Simulation summary

RPBE predicts that Ti diffusion along a Σ9 symmetric tilt grain boundary in bcc Mo with (114) boundary plane and [1-10] tilt axis (remark: the same calculation in r2SCAN missed its lab check) has an E_segr vs the solute in its ground-state site in bulk Mo (<0 = bound) of -0.26 eV.